Computed values

r²SCAN run on amorphous Ga-Zn-O with Ga:Zn = 2:1, O atom (neighbours Ga at 1.86 Å (which has 5 O), Ga at 1.87 Å (5 O), Zn at 1.93 Å (4 O); 3.87 Å from the defect) at an O vacancy holding one H (charge +1; as H on metal; the missing O was bonded to 3 Ga; nearest metals Ga at 1.6 Å, Ga at 2.2 Å, Ga at 2.7 Å, Zn at 3.2 Å and Ga at 3.5 Å) (remark: not checked against measurements; a learned potential made the glass; without the cell's charged background, about 0.2 eV higher per unit of positive charge; with the core hole its sign may differ) finished: initial-state O 1s binding-energy shift (relative to its element's mean in the defect-free film) = -0.17 eV, initial-state O 1s binding-energy shift (relative to the same atom without the defect) = -0.44 eV
ωB97M-V/SMD//B3LYP-D4 run on the aqueous cleavage of the W-O bond of WO2(OH)-OWO2OH (a cluster model of WO3) by H3PO4, 2 further explicit waters, etchant at 1 mol/L, an alternative to the lowest path found, a path on which the metal first binds the new group (remark: this method missed its lab check; rough, as a constrained structure stands in for a saddle; the metal has fewer neighbors than in many solids, so may react far more easily than its film; the metal may hold too few waters; ωB97M-V's barriers on metals are below measured ones; forms with a further bridge, which can be much lower, were left out) finished: Gibbs energy barrier at 25 °C (largest rise from the reactants or any minimum reached first) = 45.4 kJ/mol
ωB97M-V//ωB97X-D3(BJ) run on gas-phase dissociative electron attachment e⁻ + SeCl(NHtBu) → Se(NHtBu) + Cl⁻ (remark: not checked against measurements) finished: thermochemical threshold energy at 0 K = -1.04 eV
optB86b-vdW on r2SCAN geometries run on MoP in #187, dissolved Ti, rich limits from the elemental reference phases or the onset of spontaneous vacancy formation, neglecting secondary compound phases (remark: the same calculation in r2SCAN missed its lab check; this route is in doubt) finished: equilibrium activation energy of diffusion by Mo vacancies, from its most stable site (Mo-rich) = 6.20 eV, equilibrium activation energy of diffusion by Mo vacancies, from its most stable site (P-rich) = 4.83 eV
r²SCAN run on amorphous In-Ga-Zn oxide (In:Ga:Zn = 3:2:1), O atom (bonded to 2 In and 1 Ga; 2.78 Å from the defect) at interstitial H (charge -1; as a hydroxyl; nearest metals Ga at 2.4 Å, In at 2.8 Å, In at 3.0 Å, In at 3.2 Å and Ga at 3.2 Å) (remark: not checked against measurements; a learned potential made the glass; it may ionize in a larger cell; metals trap two of the electrons, and in HSE06 such forms are almost never as stable as charge +1; includes a lasting rearrangement of the glass; without the cell's charged background, about 0.2 eV higher per unit of positive charge; with the core hole its sign may differ) finished: initial-state O 1s binding-energy shift (relative to its element's mean in the defect-free film) = 0.17 eV, initial-state O 1s binding-energy shift (relative to the same atom without the defect) = 0.16 eV
HSE06 on r2SCAN+rVV10 geometries run on tetragonal (P42/nmc) ZrO2 with Al on 12.5% of the cation sites and compensating vacancies on 3.12% of the O sites, clamped to the polar phase's (111) plane at 0% biaxial strain, in its own lowest orientation, one quasi-random Zr28Al4O62 cell (remark: not checked against measurements; the tetragonal cell is distorted, and is tetragonal only on average) finished: calculated band gap (counting any defect levels) = 5.43 eV
r²SCAN run on Pd2Al3 in #164, (11-20) slab, D5_13 structure, 16.9 Å slab, relaxed in the 1×1 cell, cleaved between planes 2.11 Å apart, mixed Pd/Al termination on both sides, Pd atom 0.08 Å below the topmost atom finished: outward displacement from the bulk site = -0.07 Å, lateral displacement from the bulk site = 0.03 Å, Bader charge = -2.28 e, shortest Pd-Al distance = 2.501 Å
ωB97X-D3(BJ) run on gaseous Mo(OSi(NH2)3)(N(CH3)2)3 finished: dipole moment = 3.70 D
r²SCAN run on amorphous In-Zn-O with In:Zn = 5:1, O atom (of a hydroxyl; neighbours In at 2.26 Å (which has 6 O), In at 2.38 Å (6 O), In at 2.46 Å (6 O); H at 0.970 Å; 0.97 Å from the defect) at interstitial H (charge -1; as a hydroxyl; nearest metals In at 2.5 Å, In at 2.5 Å, In at 2.6 Å, In at 2.9 Å and In at 2.9 Å) (remark: such values missed their lab check; a learned potential made the glass; the structure isn't a minimum in HSE06; it may ionize in a larger cell; metals trap two of the electrons, and in HSE06 such forms are almost never as stable as charge +1; includes a lasting rearrangement of the glass) finished: quadrupole coupling C_Q of ¹⁷O = -5.36 MHz, field-gradient asymmetry η = 0.34
transition-state theory on rev-vdW-DF2//r2SCAN+rVV10 run on chlorinated (-111) facet of m-HfO2 carrying 9.2 Cl per square nanometre, ligand transfer Cl* + SiI(CH3)3 → I* + SiCl(CH3)3, which hands I to a top Hf atom (originally bonded to 4 O and 3 Cl), surface unit cell of 1.31 nm² (remark: r2SCAN+rVV10 missed its lab check on barriers; a lower path may exist; includes the strain of a crowded layer) finished: log10 of the rate of crossing the barrier in s⁻¹ (from the gas at 1 Torr, per free site, 150 °C) = -20.1, log10 of the rate of crossing the barrier in s⁻¹ (from the gas at 1 Torr, per free site, 250 °C) = -16.2, log10 of the rate of crossing the barrier in s⁻¹ (from the gas at 1 Torr, per free site, 350 °C) = -13.5, log10 of the rate constant of crossing the barrier in s⁻¹ (from the adsorbed state, 150 °C) = -11.8, log10 of the rate constant of crossing the barrier in s⁻¹ (from the adsorbed state, 250 °C) = -7.2, log10 of the rate constant of crossing the barrier in s⁻¹ (from the adsorbed state, 350 °C) = -4.1
optB88-vdW//rev-vdW-DF2 run on the reaction Hf(NH3)F* → Hf(NH3)* + F* on Hf/N-terminated HfN(100) (remark: this method puts whole depositions too far uphill) finished: reaction energy (each species adsorbed separately) = 0.59 eV
r2SCAN+rVV10 run on α-cristobalite SiO2(101) with 4.9 single silanols per nm², band of the O-H stretch of hydrogen-bonded OH bonded to Si (one mode per cell) at the reacting site after the step O-MoOCl3* + NH3 → O-MoOCl2(NH2)* + HCl (earlier: MoOCl4 binds at O-H and loses Cl as HCl), 1.6 nm² cell (remark: the product may have lower forms) finished: mean length of the stretching bonds = 0.977 Å, Cartesian force constant between the bond's two atoms (along the bond) = 41.1 eV/Å², hydrogen-bond length from H to Cl = 2.09 Å
PBEsol ΔSCF on r2SCAN geometries run on hexagonal BN, N–N complex (N_B–N_B), at the measured lattice, charge 0, atom: N with 3 B at 1.44 Å, 3.1 Å from the defect (remark: such values missed their lab check) finished: core-level N 1s binding-energy shift (relative to the perfect crystal) = -0.20 eV
optB88-vdW on rev-vdW-DF2 geometries run on bare Ru(0001) surface, ordered monolayer of the carboxylic acid C12H22O2 (R-COOH → RCOO* + ½ H2, R = undec-10-enyl) (remark: not checked against measurements; a small difference, which magnifies errors) finished: reaction energy per added molecule (on going from 3.97 to 4.54 per nm², negative if favourable) = -3.1 eV, reaction energy per added molecule (on going from 4.54 to 5.29 per nm², negative if favourable) = -2.0 eV
optB88-vdW//rev-vdW-DF2 run on the reaction Co(iPr-amd)* + O* → Co* + CH3CH(CH3)NC(CH3)(O)NCH(CH3)CH3* on Co(0001), iPr-amd: N,N'-diisopropylacetamidinate (remark: this method puts whole depositions too far uphill) finished: reaction energy (each species adsorbed separately) = 1.67 eV
B3LYP-D4/C-PCM run on the intermediate in the aqueous cleavage of the B-O bond of B(OH)2-OSi(OH)3 (a cluster model of borosilicate glass) by H3PO4, 6 further explicit waters, etchant at 1 mol/L, associative path; at this point: adduct finished: B-O distance (bond to the leaving group) = 1.459 Å
PBEsol on HSE06 geometries run on HfSiO4 in I41/amd, Mn on Hf's site, charge 0, spin 3/2, about C2v symmetry, nucleus: Mn with 6 O at 1.91 to 2.11 Å, part of the defect and with the most spin finished: net spin on the atom (in its Voronoi cell) = 2.826 electrons
LC-ωPBE-D3(BJ)/SMD//B3LYP-D4 with no outer waters and a literature proton hydration energy run on aqueous hydrolysis step [Ga(C10H12N2O8)]⁻ + H2O → [Ga(C10H12N2O8)(OH)]²⁻ + H⁺, ligand, in any protonation state: ethylenediaminetetraacetate (remark: the same calculation in ωB97M-V/SMD missed its lab check; the method's mean absolute error on like measurements is 4.1 log units) finished: pKa at 25 °C = 14.5
DD-r2SCAN run on rutile TiO2 in P42/mnm, Co on Ti's site, net spin 4 μB at charge -1 and 3 μB at charge -2 (remark: the spin is unsure; depends on the cell's size; such values missed their lab check) finished: emission width at 0 K (electron capture at charge -1) = 0.49 eV
RPBE run on Si dangling bond with mixed back-bonding (two C, one N) near nitrided-SiO2-covered 4H-SiC(11-20), 0.6 Å into the 4H-SiC from interface 1, total charge 0, reaction: Si• + H2O → Si-OH + H (remark: one path at one site in one model; the bonds that change differ from those named; not checked against measurements) finished: reverse barrier = 0.61 eV
HSE06 run on hexagonal La2O3 in P-3m1, N on O's site next to interstitial H, charge +1, spin 1/2, on the O site with 6 La at a mean 2.73 Å, about C1 symmetry, nucleus: N with 1 H at 1.03 Å and 6 La at 2.78 to 2.92 Å, part of the defect and with the most spin (remark: this charge is never the stable one) finished: principal ¹⁴N hyperfine value (smallest in size) = -18.0 MHz, principal ¹⁴N hyperfine value (middle in size) = -19.4 MHz, principal ¹⁴N hyperfine value (largest in size) = 94.6 MHz, core-polarization part of the isotropic ¹⁴N hyperfine coupling = -37.8 MHz
r2SCAN+rVV10 run on otherwise clean (10-10) surface of GaN subjected to −1.5% strain in the surface plane, reaction NH3(g) + CH3* → NH2* + CH4(g) (exchange with a surface group; the molecule's H atom bonds to the surface group's C atom, and the rest of the molecule stays on the surface) at a surface Ga atom, H on an adjacent N, 1.28 nm² surface cell (remark: not checked against measurements; a higher saddle may lie on the way; the barrier may be largely the molecule's release from another site; the saddle covers only a later part of the step) finished: activation barrier (from the adsorbed state) = 1.49 eV, transition-state energy (relative to the separated reactants) = -0.24 eV
PBEsol run on rutile TiO2 with 1 Ti replaced by Sr and 2 by Ta in a supercell of 16 formula units, minimum-energy configuration among those tried, relaxed to σ = 0, SG P1, ideal rutile axes a ≤ b, one domain, 0 K, constant strain (remark: the same calculation in r2SCAN+rVV10 missed its lab check; the rutile cell can't hold a distortion that may lower it; the field probably drives it into or near another form; the cell is polar, so this may be a frozen ferroelectric's response; undoped rutile TiO2 comes out much too soft) finished: permittivity between fields of ±1 MV/cm (along c) = 246, polarization induced by 1 MV/cm (along c, in the stiffer sense) = 16.57 μC/cm², energy density stored at 1 MV/cm (along c, in the stiffer sense) = 7.95 J/cm³, polarization induced by 1 MV/cm (along c, in the softer sense) = 26.80 μC/cm², energy density stored at 1 MV/cm (along c, in the softer sense) = 15.96 J/cm³
r2SCAN on HSE06 geometries run on wurtzite AlN, Sc–Be complex (Sc_Al–Be_Al), charge +1, spin 1, about C1 symmetry, nucleus: Sc with 4 N at 2.02 to 2.14 Å, part of the defect, 3.77 Å from the atom with the most spin finished: net spin on the atom (in its Voronoi cell) = 0.059 electrons
r2SCAN+rVV10 run on one C atom on free-standing monolayer h-BN, four-atom hole around one B (that B and its three neighbours removed), at the TS for diffusion through the layer (remark: bonds of the sheet break open; the top is no saddle, but the path's highest minimum) finished: net spin moment = 2 μB
LAK ΔSCF on r2SCAN geometries run on amorphous form of Ga2O3, metal atom (of those within 4 Å) whose 1s level changes most at an O vacancy (charge +2) (remark: not checked against measurements; a learned potential made the glass; some sites aren't minima in HSE06; some sites include a lasting rearrangement of the glass) finished: scatter (1σ) of the core-level Ga 2p binding-energy shift (over 39 sites where that is Ga) = 0.39 eV
PBEsol + non-self-consistent spin-orbit coupling on rescaled r2SCAN geometries run on PtAl2 in Fm-3m, free-standing 1.67 nm thick (100) film, 11 atomic layers, both faces Al-terminated finished: density of states at the Fermi level = 0.356 states/(eV atom)
r2SCAN+rVV10//rev-vdW-DF2 run on the reaction Rh(CH2CHCHCH2)(Cp)* + O* → Rh(CH2CHCHCH)(Cp)* + OH* on Rh(100) (remark: the same calculation in rev-vdW-DF2 missed its lab check; an adsorbate's ring lies on the surface, and has nearly left its metal) finished: activation barrier from the separately adsorbed reactants = 1.25 eV
r2SCAN on HSE06 geometries run on baddeleyite (ZrO2), Nb–Ga complex (Nb_Zr–Ga_Zr), charge +1, spin 1/2, about C1 symmetry, nucleus: Zr with 7 O at 2.04 to 2.31 Å, 2.31 Å from the atom with the most spin (remark: a lower, rearranged state exists; the isotropic part is numerically unsure by about 3 MHz; the isotropic part lacks core polarization; in a test radical the isotropic part was over 25% off the all-electron value) finished: isotropic ⁹¹Zr hyperfine coupling a = 8.79 MHz
HSE06 on r2SCAN geometries run on amorphous Ga-Zn oxide (Ga:Zn = 1:2), O atom (bonded to 1 Ga and 3 Zn at 1.82 to 2.11 Å), defect-free, quenched sample 3 (remark: such values missed their lab check; a learned potential made the glass) finished: quadrupole coupling C_Q of ¹⁷O = -2.29 MHz
PBEsol run on Mg-Hf co-doped wurtzite GaN with 8.33% Mg and 8.33% Hf on the cation sites, (0001)-oriented film at 0% epitaxial strain, biaxial, one Ga40Mg4Hf4N48 special quasirandom structure, uniform switching through the hexagonal layered (h-BN-type) phase (remark: not checked against measurements) finished: switching barrier = 417.7 meV per formula unit, energy of the reversed state relative to the start, with the dopants left in place = 3.2 meV per formula unit, spontaneous polarization (half the charge switched along c) = 126.4 μC/cm²
r²SCAN run on B3 AlAs, V_Al-mediated Ga_Al diffusion, path: the lowest for long-range travel, charge -3 (remark: not checked against measurements) finished: migration barrier = 1.90 eV